| formula | space group | method | result |
|---|---|---|---|
| Ge1 In1 Pt1 | No. 129 | r2SCAN meta-GGA | avg. Bader vol. (Pt) 23.6 Å³; avg. Bader vol. (In) 19.6 Å³; avg. Bader vol. (Ge) 16.6 Å³ |
| Mn1 Pt2 Rh5 | No. 139 | r2SCAN meta-GGA | total magnetic moment per atom 0.00 μ_B/atom |
| Ba3MgPt2O9 | P-3m1 | r2SCAN meta-GGA | barium 5p occupation number per atom 5.9; normalized first moment of the occupied Ba 5p projected density of states about E<sub>F</sub> -10.81 eV; platinum 5d occupation number per atom 7.4; normalized first moment of the occupied Pt 5d projected density of states about E<sub>F</sub> -4.80 eV; oxygen 2p occupation number per atom 5.1; normalized first moment of the occupied O 2p projected density of states about E<sub>F</sub> -2.79 eV |
| Ca5 La1 | No. 123 | r2SCAN meta-GGA | bare plasma frequency ω<sub>pl</sub> 2.45 eV; root-mean-square Fermi velocity 2.93 ×10⁵ m/s; ρ<sub>0</sub> × λ 26.5 ×10⁻¹⁶ Ω m²; minimum plasma frequency 2.01 eV; largest principal plasma frequency 2.65 eV; ρλ product along the best axis 23.5 ×10⁻¹⁶ Ω m² |